First-principles data

| Formula | System | Functional | Remark | Shortest pseudocubic lattice parameter [Å] | bpc (apc ≤ bpc ≤ cpc) [Å] | Maximum pseudocubic lattice parameter [Å] |
|---|---|---|---|---|---|---|
| ZrO2 with the monoclinic P21/c structure and 9.38% cationic substitution by Ce | zero pressure, one Zr29Ce3O64 SQS | HSE | not checked against measurements | 5.193 | 5.214 | 5.370 |
| antipolar orthorhombic (Pbca) HfO2 with Al on 18.8% of the cation sites and compensating vacancies on 4.69% of the O sites | stress-free, one quasi-random Hf26Al6O61 cell | GGA-PBEsol | not checked against measurements | 5.002 | 5.003 | 5.137 |
| antipolar orthorhombic (Pbca) ZrO2 with Al on 6.25% of the cation sites and compensating vacancies on 1.56% of the O sites | stress-free, one quasi-random Zr30Al2O63 cell | GGA-PBEsol | not checked against measurements | 5.008 | 5.065 | 5.219 |
| Ti:Hf0.5Zr0.5O2 in the antipolar Pbca phase, 6.25 cation% Ti | εxx = εyy = +3% referred to the polar phase's (111) plane, this phase's own lowest-energy orientation, one SQS realization, Hf15Zr15Ti2O64 | DFT-LDA | not checked against measurements | 5.022 | 5.057 | 5.243 |
| antipolar orthorhombic (Pbca) HfO2 with Si on 6.25% of the cation sites | clamped to the polar phase's (111) plane at -2% biaxial strain, in its own lowest orientation, one quasi-random Hf30Si2O64 cell | r²SCAN+rVV10 | not checked against measurements | 4.951 | 4.999 | 5.162 |
| zinc-doped tetragonal ZrO2 (space group P42/nmc) with Zn on 3.12% of its cation sites and compensating vacancies on 1.56% of its O sites | εxx = εyy = +2% referred to the polar phase's (111) plane, this phase's own lowest-energy orientation, one SQS realization, Zr31ZnO63 | GGA-PBEsol | not checked against measurements; the tetragonal cell is distorted, and is tetragonal only on average | 5.094 | 5.111 | 5.221 |
| antipolar orthorhombic (Pbca) ZrO2 with Ca on 3.12% of the cation sites and compensating vacancies on 1.56% of the O sites | clamped to the polar phase's (111) plane at -3% biaxial strain, in its own lowest orientation, one quasi-random Zr31CaO63 cell | r²SCAN | not checked against measurements | 5.005 | 5.072 | 5.218 |
| t-ZrO2 (space group P42/nmc) with uncompensated vacancies on 3.12% of the O sublattice | supercell of Zr32O62, σij = 0 for all components | DFT-LDA | not checked against measurements | 5.026 | 5.027 | 5.102 |
| tetragonal polymorph of ZrO2 (P42/nmc) with titanium replacing 12.5% of the host cations | εxx = εyy = +2% referred to the polar phase's (001) plane, this phase's own lowest-energy orientation, one SQS realization, Zr28Ti4O64 | GGA-PBEsol | not checked against measurements; the tetragonal cell is distorted, and is tetragonal only on average | 5.024 | 5.107 | 5.346 |
| antipolar orthorhombic (Pbca) ZrO2 doped with 6.25 cat.% Sm, charge-compensated by oxygen vacancies on 1.56% of the O sites | zero pressure, one Zr30Sm2O63 SQS | r²SCAN | not checked against measurements | 5.069 | 5.134 | 5.289 |
| monoclinic (P21/c) Hf0.5Zr0.5O2 with Ga on 12.5% of the cation sites and compensating vacancies on 3.12% of the O sites | stress-free, one quasi-random Hf14Zr14Ga4O62 cell | r²SCAN+rVV10 | not checked against measurements | 5.098 | 5.149 | 5.288 |
| monoclinic (P21/c) ZrO2 with Al on 3.12% and Ga on 3.12% of cation sites and compensating vacancies on 1.56% of O sites | zero pressure, one Zr30AlGaO63 SQS | r²SCAN+rVV10 | not checked against measurements | 5.135 | 5.174 | 5.318 |